Simulation summary

cubic Mg5Pd10Si16 (F-43m, #216) was studied in r2SCAN, where its mean on-site force constant Φ_ii of Mg equals 52 N/m, its mean on-site force constant Φ_ii of Pd equals 158 N/m and its mean on-site force constant Φ_ii of Si equals 164 N/m.